Computed values

CoRh2Te2Se2 (Imma) / r2SCAN / cell volume per atom 20 Å³ per atom
cubic cesium thallium chromium fluoride Cs2TlCrF6 (No. 225) / LDA+U / shear modulus (VRH average) 18.18 GPa / Young's modulus (Voigt–Reuss–Hill average) 48.83 GPa / single-crystal elastic constant C11 99.68 GPa / single-crystal elastic constant C12 28.03 GPa / single-crystal elastic constant C44 11.11 GPa / maximum local spin moment 2.541 Bohr magnetons
tetragonal Sc-Co-Ga compound Sc5Co4Ga (No. 123) / SevenNet-l3i5 (machine-learned potential) / softest optical mode frequency at q = 0 (negative if unstable) 39.82 cm-1
KNa2P (R3m) / rSCAN (remark: doubtful: it includes the strain energy of another functional's geometry) / formation energy per atom -0.4 eV per atom
trigonal bismuth selenide Bi2Se (No. 164) / PET-OMat-S+D3(BJ) (machine-learned potential) / cell volume per atom 31 Å³ per atom
tetragonal Mo-Co-Pt-Ni compound Mo2Co3Pt2Ni (No. 119) / r2SCAN / density of states within about 0.2 eV of the Fermi energy 0.777 states/eV per atom / spin polarisation in the vicinity of the Fermi level 40.62 % / maximum local spin moment 1.561 Bohr magnetons
Fe3N2 (R-3c), spins 120° order / PBEsol / cell volume per atom 8 Å³ per atom
rhombohedral indium gallium aluminum nitride In2Ga3Al2N7 (No. 160) / PET-OMat-S (machine-learned potential) / softest optical mode frequency at q = 0 (negative if unstable) 53.51 cm-1
orthorhombic Zr-Ta-Nb compound ZrTaNb6 (No. 38), sheared by +3.6% between the [001] and [010] axes / HSE06 / density of states within about 0.2 eV of the Fermi energy 1.088 states/eV per atom / ΔE vs. the undeformed cell 1.930 meV atom⁻¹ / τ 0.988 GPa
tetragonal Sc-Cu-Zn-Ag compound Sc6Cu2ZnAg3 (No. 107) / r2SCAN / bulk modulus B_0 90 GPa
orthorhombic titanium nickel germanide Ti3Ni4Ge4 (No. 71), at 9 GPa / r2SCAN (remark: doubtful: the average over energy may be far from the value at the Fermi level itself, and can even change the other way) / density of states within about 0.4 eV of the Fermi energy 0.512 states/eV per atom
YRu2GeP (I4mm) / PBEsol / cell volume per atom 16 Å³ per atom